{"formula": "tungsten(IV) chloride", "sg": "C2/m", "xc": "r²SCAN+D4", "W spin moment [μ_B]": 0.00}